{"compound": "TlSc4Te7", "space_group": "P-3m1", "method": "DFT-r2SCAN", "formation energy [eV/atom]": -1.20}
{"compound": "ordered Sn0.25Ge0.25Si0.5", "space_group": "I-42d", "method": "DFT-HSE06", "calculated least direct gap [eV]": 1.20}